DFT results

When the (11-20) face of rhombohedral CdSnSb₂ [No. 160] (9.4 Å slab) is calculated with DFT (PBE), the EA is 4.43 eV. When the (11-20) face of rhombohedral InGaMgO₄ [No. 160] (5.0 Å slab) is calculated with r2SCAN meta-GGA, the EA is 3.95 eV. When the (010) face of monoclinic Ge₂Sc₂Se₂Te₃ [No. 8] (5.7 Å slab) is calculated with HSE06 hybrid DFT, the EA is 3.24 eV. When the (11-20) face of trigonal SiSn [No. 156] (H-capped slab of thickness 6.4 Å) is calculated with HSE06@PBE, the EA is 3.03 eV. We ran DFT (PBE) on the (001) surface of SC16 GaAs [Pa-3] (7.1 Å film) and found that its EA is 3.93 eV. As measured, GaAs (F-43m) has an electron affinity of 4.07 eV (p-type). We ran PBEsol+D3(BJ) on the (10-10) face of 4H-SiC (H-capped slab of thickness 10.7 Å) and found that its EA is 2.33 eV. When the (100) face of tetragonal Zn₅Se₄Te [No. 119] (8.3 Å slab) is calculated with DFT-LDA, the EA is 3.89 eV. When the (11-20) face of hexagonal HfSiC₂ [No. 186] (6.7 Å slab) is calculated with HSE06@PBE, the EA is 2.40 eV. We ran HSE06@PBE on the (001) surface of LiGaO2 [P41212] (9.6 Å film) and found that its EA is 3.32 eV. We ran HSE06 hybrid DFT on a sheet of orthorhombic ScNbN₂Br₂ [No. 25] (thickness 1 layer) (remark: doubtful) and found that its EA is 5.82 eV. When a (100) film of SnO2 (about 12 Å thick) is calculated with HSE06 hybrid DFT, the EA is 6.29 eV. We ran r2SCAN+rVV10 on the (010) face of orthorhombic HfSnO₄ [No. 65] (6.9 Å slab) and found that its EA is 4.57 eV. When the (111) surface of K2S [Fm-3m] (8.6 Å film) is calculated with PW91, the EA is 1.29 eV. When a sheet of orthorhombic Sb₄S₃Se₃ [No. 26] (thickness 1 layer) is calculated with rev-vdW-DF2 (remark: doubtful), the EA is 4.66 eV. We ran DFT-LDA on a (0001) film of Si₃N₄ (thickness ~7 Å, As replacing the outermost N atoms) and found that its EA is 4.39 eV. When the (010) face of orthorhombic SiO₂ [No. 33] (14.3 Å slab) is calculated with DFT (PBEsol), the EA is 4.31 eV. Experimentally, SiO2 (amorphous) has an electron affinity of 0.9 eV (300 K, approximate). When the (010) surface of Cd2SnO4 [Pbam] (14.9 Å film) is calculated with DFT (PBEsol), the EA is 5.37 eV. When the (110) face of monoclinic CaBrCl [No. 10] (3.5 Å slab) is calculated with DFT-LDA, the EA is 2.22 eV. We ran DFT-LDA on a sheet of monoclinic In₄Se₃S [No. 8] (thickness 1 layer) (remark: doubtful) and found that its EA is 4.75 eV. We ran HSE06@PBE on a sheet of rhombohedral BiSbSeTe₂ [No. 160] (3L) (remark: doubtful) and found that its EA is 4.08 eV. We ran DFT (PBE) on the (110) face of cubic GaSb (4.4 Å slab) and found that its EA is 3.90 eV. When the (110) surface of GaSb (F-43m) is measured, the electron affinity is 4.06 eV (single crystal, (110) face, photoelectric threshold minus gap). When a sheet of Ge₃H is calculated with PBE+D2, the EA is 4.01 eV. We ran DFT (PBE) on a (001) film of SrS (thickness ~12 Å, Pb replacing the outermost Sr atoms) and found that its EA is 3.24 eV. We ran r2SCAN meta-GGA on a (11-20) film of Y2ScAlO6 (about 8 Å thick) and found that its EA is 2.06 eV.